Calculated properties

CaF2-type UN2 by r²SCAN -> strongest IR peak position 317 cm^-1, band strength A of the most intense IR absorption 10114 km/mol, combined IR intensity of all vibrational modes 10114 km/mol, largest ωLO among the polar modes 588 cm^-1
Rb3Co(CN)6 [No. 14] by r²SCAN -> strongest IR peak position 2170 cm^-1, band strength A of the most intense IR absorption 354 km/mol, combined IR intensity of all vibrational modes 1793 km/mol, largest ωLO among the polar modes 2176 cm^-1
Mn3VSe4 [No. 215] by r2SCAN+U+rVV10 and HSE06 -> strongest IR peak position 218 cm^-1, band strength A of the most intense IR absorption 427 km/mol, combined IR intensity of all vibrational modes 1158 km/mol, largest ωLO among the polar modes 285 cm^-1
Mo3Te4Se2 [No. 156] by r2SCAN+rVV10 and r2SCAN -> strongest IR peak position 241 cm^-1, band strength A of the most intense IR absorption 302 km/mol, combined IR intensity of all vibrational modes 678 km/mol, largest ωLO among the polar modes 337 cm^-1
SrAlSi5O2N7 [No. 1] by r²SCAN -> strongest IR peak position 882 cm^-1, band strength A of the most intense IR absorption 1708 km/mol, combined IR intensity of all vibrational modes 17601 km/mol, largest ωLO among the polar modes 1193 cm^-1
BaPTe3 [No. 14] by r2SCAN+rVV10 and r2SCAN -> strongest IR peak position 357 cm^-1, band strength A of the most intense IR absorption 65.2 km/mol, combined IR intensity of all vibrational modes 422 km/mol, largest ωLO among the polar modes 380 cm^-1
YWO4 [C2] by r2SCAN+U and HSE06 -> strongest IR peak position 542 cm^-1, band strength A of the most intense IR absorption 906 km/mol, combined IR intensity of all vibrational modes 6230 km/mol, largest ωLO among the polar modes 857 cm^-1
RhSbS [No. 198] by r²SCAN -> strongest IR peak position 217 cm^-1, band strength A of the most intense IR absorption 416 km/mol, combined IR intensity of all vibrational modes 711 km/mol, largest ωLO among the polar modes 345 cm^-1
rhombohedral CsGeCl3 [No. 160] by r2SCAN+rVV10 and r2SCAN -> strongest IR peak position 187 cm^-1, band strength A of the most intense IR absorption 965 km/mol, combined IR intensity of all vibrational modes 1436 km/mol, largest ωLO among the polar modes 293 cm^-1
BaMgMnTe3 [No. 63] by r2SCAN+rVV10 and PBEsol+U -> strongest IR peak position 135 cm^-1, band strength A of the most intense IR absorption 414 km/mol, combined IR intensity of all vibrational modes 1405 km/mol, largest ωLO among the polar modes 241 cm^-1
Si2TeSe3 [No. 8] by r2SCAN+rVV10 and r2SCAN -> strongest IR peak position 365 cm^-1, band strength A of the most intense IR absorption 1442 km/mol, combined IR intensity of all vibrational modes 1810 km/mol, largest ωLO among the polar modes 481 cm^-1
MnSiO3 clinopyroxene by r2SCAN+U and HSE06 -> strongest IR peak position 916 cm^-1, band strength A of the most intense IR absorption 602 km/mol, combined IR intensity of all vibrational modes 3596 km/mol, largest ωLO among the polar modes 1105 cm^-1
Sr3AlSbO7 [No. 107] by r²SCAN -> strongest IR peak position 372 cm^-1, band strength A of the most intense IR absorption 1756 km/mol, combined IR intensity of all vibrational modes 8842 km/mol, largest ωLO among the polar modes 871 cm^-1
Sr3La3Zn2RuO12 [Cm] by r2SCAN and PBEsol+U -> strongest IR peak position 267 cm^-1, band strength A of the most intense IR absorption 2246 km/mol, combined IR intensity of all vibrational modes 18971 km/mol, largest ωLO among the polar modes 762 cm^-1
CaSb2F12 [No. 2] by r2SCAN+rVV10 and r2SCAN -> strongest IR peak position 596 cm^-1, band strength A of the most intense IR absorption 450 km/mol, combined IR intensity of all vibrational modes 2973 km/mol, largest ωLO among the polar modes 721 cm^-1
BaGaAsO [No. 186] by r²SCAN -> strongest IR peak position 296 cm^-1, band strength A of the most intense IR absorption 896 km/mol, combined IR intensity of all vibrational modes 2174 km/mol, largest ωLO among the polar modes 636 cm^-1
SrH4P2O6 [No. 2] by r2SCAN+rVV10 and r2SCAN -> strongest IR peak position 3256 cm^-1, band strength A of the most intense IR absorption 2202 km/mol, combined IR intensity of all vibrational modes 9677 km/mol, largest ωLO among the polar modes 3303 cm^-1
CoSnF6 [R-3] by PBEsol+U -> strongest IR peak position 537 cm^-1, band strength A of the most intense IR absorption 754 km/mol, combined IR intensity of all vibrational modes 1898 km/mol, largest ωLO among the polar modes 612 cm^-1
monoclinic Cu2SiS3 [No. 9] by r²SCAN -> strongest IR peak position 552 cm^-1, band strength A of the most intense IR absorption 489 km/mol, combined IR intensity of all vibrational modes 1822 km/mol, largest ωLO among the polar modes 581 cm^-1
Bi6FeNb3O18 [No. 1] by r2SCAN+U and HSE06 -> strongest IR peak position 217 cm^-1, band strength A of the most intense IR absorption 3102 km/mol, combined IR intensity of all vibrational modes 41583 km/mol, largest ωLO among the polar modes 875 cm^-1
Ga2I3 [No. 14] by r2SCAN+rVV10 and r2SCAN -> strongest IR peak position 197 cm^-1, band strength A of the most intense IR absorption 91.5 km/mol, combined IR intensity of all vibrational modes 545 km/mol, largest ωLO among the polar modes 214 cm^-1
β-CaCr2O4 by r2SCAN+U and HSE06 -> strongest IR peak position 476 cm^-1, band strength A of the most intense IR absorption 753 km/mol, combined IR intensity of all vibrational modes 5143 km/mol, largest ωLO among the polar modes 728 cm^-1
C13H9MnNO5 [No. 74] by r2SCAN+rVV10 and HSE06 -> strongest IR peak position 1576 cm^-1, band strength A of the most intense IR absorption 2157 km/mol, combined IR intensity of all vibrational modes 6987 km/mol, largest ωLO among the polar modes 3267 cm^-1
Ca2HfWO6 [P21/c] by r2SCAN+U and HSE06 -> strongest IR peak position 538 cm^-1, band strength A of the most intense IR absorption 1400 km/mol, combined IR intensity of all vibrational modes 11003 km/mol, largest ωLO among the polar modes 726 cm^-1